Task: estimate the PBEsol result for TaN (P-6m2) (WC-type structure, under a constant hydrostatic pressure of 8 GPa, in tension along [2-1-10], other stresses relaxed, stress and strain counted from the hydrostatic state) (remark: not checked against measurements).
Answer: ideal tensile strength (first peak of the true stress) 68.5 GPa and engineering tensile strain at the peak stress 23.7 %

Q: What does rev-vdW-DF2 give for CH on W(110)?
A: The net Bader charge on the adsorbate is -1.02 e, the work function change on adsorption (one adsorbate per 1.14 nm²) is -0.11 eV and the highest harmonic wavenumber of the adsorbate is 2971 cm-1.

Task: estimate the scalar-relativistic r2SCAN result for an isolated pair of neutral Si and Mo atoms (lowest electronic state found, classical scattering by the repulsive part of the potential, by centre-of-mass energy) (remark: not checked against measurements).
Answer: momentum-transfer cross section (at 100 eV) 3.76 Å², momentum-transfer cross section (at 300 eV) 2.26 Å², momentum-transfer cross section (at 1000 eV) 1.10 Å² and momentum-transfer cross section (at 3000 eV) 0.525 Å²

Task: estimate the unimolecular rate theory on ωB97M-V//PBE0-D3(BJ) result for gaseous Al(C2H5)3 (10 Pa diluted in 100 Pa N2) (remark: this method missed its lab check on main-group rates).
Answer: log10 of the total one-step unimolecular decomposition rate in s⁻¹ (100 °C) -5.4, log10 of the total one-step unimolecular decomposition rate in s⁻¹ (200 °C) -1.5, log10 of the total one-step unimolecular decomposition rate in s⁻¹ (300 °C) 1.0, log10 of the total one-step unimolecular decomposition rate in s⁻¹ (400 °C) 2.8 and temperature at which the total one-step unimolecular decomposition rate reaches 0.01 s⁻¹ 185 °C

Q: What does r2SCAN+rVV10 give for a freestanding (-101)-oriented monoclinic HfO2 (P21/c) thin film with a thickness of 8 cation layers (with 1 adsorbed H2O per face in a 35 Å² surface unit cell) (remark: the same calculation in HSE06 missed its lab check; sensitive to the arrangement of H; the k-mesh can miss a band edge)?
A: The ionisation energy (from the bulk band edge, mean of both faces) is 6.99 eV.

Q: What does HSE06 on r2SCAN geometries give for an O atom (bonded to 2 In, 1 Ga and 1 Zn at 2.00 to 2.13 Å) in amorphous In-Ga-Zn oxide (In:Ga:Zn = 4:1:1) (defect-free, quenched sample 4) (remark: such values missed their lab check; a learned potential made the glass)?
A: The quadrupole coupling C_Q of ¹⁷O is -1.92 MHz.

Q: What does r2SCAN+rVV10 give for SiMe2Cl2 adsorbed on Si(100)-(2×1), with one Cl on each dimer atom (coverage 0.85 per nm², intact)?
A: The deformation energy of the surface is 0.00 eV, the deformation energy of the adsorbate is 0.00 eV, the interaction energy of the deformed adsorbate and surface is -0.30 eV and the nonlocal dispersion term of the adsorption energy is -0.22 eV.

Q: What does rev-vdW-DF2 give for subsurface interstitial Si under the Ir(111) surface (1.7 Si atoms/nm², most stable site 2.15 to 4.3 Å deep) (remark: metastable, as a structure with a displaced host atom lies over 1 eV lower)?
A: The height of Si above the clean surface's top atoms is -3.13 Å, the distance from Si to the nearest Ir is 2.23 Å and the Bader charge of Si is 2.05 e.

Task: estimate the r2SCAN result for an O atom (bonded to 1 In and 2 Ga; 3.70 Å from the defect) at an O vacancy (charge +2; the missing O was bonded to 2 In and 1 Zn; nearest metals In at 2.0 Å, In at 2.1 Å, Zn at 2.3 Å, Ga at 3.1 Å and Zn at 3.2 Å) in low-density a-InGaZnO4 (ρ = 5.24 g/cm³) (remark: not checked against measurements; a learned potential made the glass; includes a lasting rearrangement of the glass; without the cell's charged background, about 0.2 eV higher per unit of positive charge; with the core hole its sign may differ).
Answer: initial-state O 1s binding-energy shift (relative to its element's mean in the defect-free film) 0.21 eV and initial-state O 1s binding-energy shift (relative to the same atom without the defect) 0.14 eV

Task: estimate the harmonic transition-state theory on r2SCAN+rVV10//rev-vdW-DF2 result for the reaction Al(CH3)Cl* → Al(CH3)* + Cl* on Co(0001) (remark: the same calculation in rev-vdW-DF2 missed its lab check on barriers).
Answer: log10 of the forward rate constant in s⁻¹ (200 °C) 12.1, log10 of the forward rate constant in s⁻¹ (300 °C) 12.1, log10 of the forward rate constant in s⁻¹ (400 °C) 12.1 and log10 of the backward rate constant in s⁻¹ (300 °C, per site at unit coverages) 8.5

Q: What does HSE06 on r2SCAN geometries give for an In atom (bonded to 5 O and 1 H; to 6 O without the defect; 2.00 Å from the defect) at an O vacancy holding one H (charge +1; as H on metal; the missing O was bonded to 3 In; nearest metals In at 2.0 Å, In at 2.1 Å, In at 2.8 Å, In at 3.3 Å and In at 3.7 Å) in amorphous indium zinc oxide with an atomic In:Zn ratio of 2:1 (remark: such values missed their lab check, which had only other elements; a learned potential made the glass; the sign means little, as η is near 1)?
A: The quadrupole coupling C_Q of ¹¹⁵In is -118 MHz.

Task: estimate the LDA result for layered hexagonal Zn0.67Mg0.33O doped with 8.33 cat% Be, held flat (cell and ions relaxed to zero stress, single Zn28Mg16Be4O48 SQS cell) (remark: not checked against measurements).
Answer: energy relative to the wurtzite phase 80.2 meV per formula unit

Q: What does r2SCAN with spin–orbit coupling give for Pd2Si (P-62m, No. 189) (relaxed using the r2SCAN functional)?
A: The product ρλ of resistivity and mean free path (constant mean free path, along a) is 22.2 ×10⁻¹⁶ Ω m², the product ρλ of resistivity and mean free path (constant mean free path, along c) is 14.4 ×10⁻¹⁶ Ω m² and the product ρλ of resistivity and mean free path (constant mean free path, from the conductivity's mean over directions) is 18.8 ×10⁻¹⁶ Ω m².

Task: estimate the ωB97M-V//ωB97X-D3(BJ) result for dissociative ionization of gas-phase SF2Br by electron impact to give SFBr⁺ + F + 2e⁻ (remark: not checked against measurements).
Answer: thermochemical threshold energy at 0 K 11.55 eV

Q: What does rev-vdW-DF2 give for an adlayer of CHC on Mo(321) (1.11 nm² cell)?
A: The work function (4.5 per nm²) is 4.39 eV, the mean Bader charge per adsorbate (4.5 per nm²) is -1.42 e, the work function (5.4 per nm²) is 4.33 eV, the mean Bader charge per adsorbate (5.4 per nm²) is -1.40 e, the work function (7.2 per nm²) is 4.15 eV and the mean Bader charge per adsorbate (7.2 per nm²) is -1.21 e.

Q: What does PBE0-D3(BJ) give for the gas-phase reaction SnH3(OMe) → SnH4 + HCHO?
A: The magnitude of the transition state's imaginary frequency is 716 cm-1, the C-H distance in the transition state (breaking bond) is 1.388 Å, the Sn-O distance in the transition state (breaking bond) is 2.379 Å and the Sn-H distance in the transition state (forming bond) is 1.889 Å.

Task: estimate the PBEsol + Boltzmann transport with a constant mean free path result for YCI (C2/m, No. 12) (crystal structure from r2SCAN, cell edges b, a, c in order of increasing length) (remark: not checked against measurements; without dispersion, so weakly bound layers or chains may lie too far apart).
Answer: transverse orbital magnetoresistance Δρ/ρ (averaged over three axes, with field times mean free path at 100 T nm) 2.0 %, transverse orbital magnetoresistance Δρ/ρ (averaged over three axes, with field times mean free path at 1000 T nm) 63 %, longitudinal orbital magnetoresistance Δρ/ρ (averaged over three axes, with field times mean free path at 100 T nm) 1.5 % and longitudinal orbital magnetoresistance Δρ/ρ (averaged over three axes, with field times mean free path at 1000 T nm) 30 %

Task: estimate the r2SCAN+rVV10 result for zinc blende GaN with Mg on 33.3% of the cation sites and Nb on 16.7% of the cation sites (stress-free, one quasi-random Ga24Mg16Nb8N48 cell) (remark: not checked against measurements).
Answer: energy relative to the wurtzite phase 58.8 meV per formula unit

Task: estimate the r2SCAN result for F migration by the interstitial mechanism in Ru (P63/mmc) (at the highest saddle for diffusion in three dimensions, F next to 3 Ru) (remark: rough, from a coarse k-mesh).
Answer: relaxation volume 13.8 Å³

Q: What does r2SCAN with HSE06 band edges give for the C_i defect in Al7BN8 (Cm, No. 8) (chemically ordered alloy, growth conditions giving the lowest formation energy, Δμ(C) = 0 eV with respect to elemental C) (remark: a lower state may be missing; an unsure finite-size correction; not checked against measurements)?
A: The formation energy with Fermi level at valence band top (charge +4) is -3.51 eV and the formation energy with Fermi level at valence band top (charge +3) is -1.78 eV.

Q: What does harmonic transition-state theory on rev-vdW-DF2 give for the reaction AlH2I* → AlH2* + I* on Al/Ir-terminated IrAl(110) (remark: this method missed its lab check on barriers; the barrier may be far too high, as the path may not begin at the reactant's lowest pose; the saddle is mainly another motion than the bond's breaking)?
A: The log10 of the reaction probability per collision from the gas (300 °C) is 0.0.

Q: What does PBEsol give for w-AlN:Ga with Ga at 66.7% of cation sites (cell and ions relaxed to zero stress, single Ga32Al16N48 SQS cell)?
A: The longitudinal sound speed along c at open circuit is 8.66 km/s.

Task: estimate the LDA result for wurtzite AlN co-doped with Ca (16.7% of cation sites) and Hf (16.7% of cation sites) ((0001) film, +2% epitaxial strain, one Al32Ca8Hf8N48 SQS supercell, single-domain state) (remark: not checked against measurements).
Answer: elastic constant C11 257 GPa, elastic constant C12 127 GPa, elastic constant C13 117 GPa, elastic constant C33 173 GPa and elastic constant C44 93 GPa

Q: What does PBEsol ΔSCF on r2SCAN+rVV10 geometries give for a surface Ti atom (bonded to H and 8 Si; 0.1 Å above the adsorbate-free surface's top heavy atom) beside intact adsorbed SiH4 on bare C54-TiSi2(001) (coverage 0.64 per nm²) (remark: its lab check passed, but had no case like this; the thin slab distorts; the surface is metastable, as it has a lower form; its calibration, in a metal, may not carry over)?
A: The core-level Ti 2p3/2 binding energy (from the Fermi level, calibrated to one measured line) is 453.89 eV.

Task: estimate the r2SCAN+rVV10 result for AlEt3 adsorbed on amorphous SiO2 with 4.1 OH per nm² (coverage 0.69 per nm², intact) (remark: this method missed its lab check; one small patch, and a learned potential made the glass; counts from the monomer, though the vapour can be largely dimers; the surface is metastable, as it has a lower form; at best metastable, as a reacted form is lower in r2SCAN+rVV10).
Answer: adsorption energy (negative if bound) -1.24 eV

Task: estimate the PBEsol ΔSCF on r2SCAN+rVV10 geometries result for a surface N atom (bonded to 2 H and Si, and to Al of the adsorbate; donating an H bond to N; level with the adsorbate-free surface's top heavy atom) beside intact adsorbed AlMe2Cl on NH2/NH-terminated β-Si3N4(0001) with 6.0 NH2 nm⁻² and 6.0 NH nm⁻² (surface coverage 0.67 nm⁻²) (remark: its lab check passed, but had no case like this).
Answer: core-level N 1s binding energy (from the vacuum level of the adsorbate-free surface, calibrated to one measured line) 402.79 eV and core-level N 1s binding-energy shift (relative to the substrate's own line) 2.24 eV

Task: estimate the scalar-relativistic r2SCAN result for a two-atom system of uncharged C and Sc in free space (putative electronic ground state).
Answer: highest occupied orbital energy (0.8 Å apart) -2.70 eV, highest occupied orbital energy (0.9 Å apart) -2.32 eV, highest occupied orbital energy (1 Å apart) -2.59 eV, highest occupied orbital energy (1.1 Å apart) -3.05 eV, highest occupied orbital energy (1.2 Å apart) -3.35 eV and highest occupied orbital energy (1.3 Å apart) -3.49 eV

Q: What does ωB97M-V//ωB97X-D3(BJ) give for the gas-phase reaction between WOCl4 and SiH2Cl2 yielding the addition product W(SiH2ClO)Cl5 (remark: not checked against measurements)?
A: The activation enthalpy at 298 K (from separated reactants, singlet path) is 92.2 kJ/mol.

Q: What does ωB97M-V//ωB97X-D3(BJ) give for the gas-phase ion-pair formation e⁻ + B(allyl)Cl2 → BCl2⁻ + allyl⁺ + e⁻ (remark: not checked against measurements)?
A: The thermochemical threshold energy at 0 K is 10.47 eV.

Q: What does r2SCAN on HSE06 geometries give for F on O's site next to a vacancy of O in HfZrO4 (Pc) (polar orthorhombic phase, Hf and Zr in alternate (001) planes, charge 0, spin 1/2, on the O site with 2 Hf and 1 Zr at a mean 2.11 Å and the O site with 2 Hf and 2 Zr at a mean 2.19 Å, about C1 symmetry, nucleus: Zr with 7 O at 2.03 to 2.30 Å, 3.56 Å from the atom with the most spin) (remark: hardly checked against measurements for such a metal; the orbital term is left out, and may be large; the isotropic part lacks core polarization; in a test radical the isotropic part was over 25% off the all-electron value)?
A: The axial ⁹¹Zr hyperfine coupling b (A∥ = a + 2b) is -0.47 MHz.

Task: estimate the PBEsol result for As occupying a Si site at the coincidence-site-lattice Σ5 (310)[001] symmetric tilt boundary in fluorite NiSi2 (area per solute atom of 0.92 nm²) (remark: not checked against measurements; the fracture surfaces are metastable; the cut leaves faces that lie above the crystal's plain ones).
Answer: Rice-Wang change in the work of separation per solute atom (negative if embrittling) (solute at its most stable site on either fracture surface) -0.96 eV

Q: What does PBEsol on r2SCAN+rVV10 geometries give for a substrate-free ZrO2 film with a thickness of 8 cation layers, cut parallel to the (110) plane of the polar Pca21 crystal (top and bottom surfaces each with 3 adsorbed HF per 37 Å² cell, polar direction c) (remark: not checked against measurements)?
A: The surface energy (mean of both faces, relative to the crystal and free HF at 0 K) is -1.0 J/m², the energy relative to the bulk monoclinic (P21/c) phase and free HF at 0 K is -233.2 meV per cation, the energy of the crystal that it was cut from relative to the bulk monoclinic (P21/c) phase is 52.3 meV per cation and the energy change from the bare film (per HF taken up, negative if favorable) is -1.942 eV.